{"compound": "FeCo₄Pt₅ (1 1 0)", "space_group": "#47", "system": "8.6 Å slab", "method": "hybrid DFT (HSE06)", "calculated E_gap [eV]": 0.00}
{"compound": "CaPb₄S₅ (0 0 1)", "space_group": "#71", "system": "10.4 Å slab", "method": "DFT (r2SCAN)", "mean nearest-neighbour distance [angstrom]": 2.873, "distance between the top and bottom atomic planes of the slab [angstrom]": 8.272, "shortest interatomic distance [angstrom]": 2.848}